{"compound": "SiF3/Ru(0001) adsorption system", "method": "optB88-vdW//rev-vdW-DF2", "remark": "the same calculation in rev-vdW-DF2 missed its lab check", "formation energy relative to HF(g), SiH4(g) and H2(g) [eV]": -5.11}